Simulation summary

crystal; space group; case; theory; remark; surface-state fraction G_SS/G of the ballistic conductance (states over 75% localised within 5 Å of the surface) [%]
NiSi; Pnma, No. 62; free-standing 3 nm thick (010) film, thickness: 18 atomic layers, top-side adsorbate: ordered N at 3.5 atoms/nm², temperature: 300 K, transport direction: [100], partitioning: atomic-sphere projection; r²SCAN; -; 0.0
NbAs; I41md; free-standing 2.95 nm thick (001) film, 20 atomic layers, unlike faces with the top one Nb-terminated, with 8.3 H atoms/nm² adsorbed in an ordered layer on the top face, 300 K, current along the less conductive in-plane <100> axis, by projection on atomic spheres; r²SCAN; "magnetic here, unlike the bulk, perhaps spuriously; its moments are unsure; functionals differ widely on its moments; not relaxed again in its lowest spin state; another spin state competes"; 40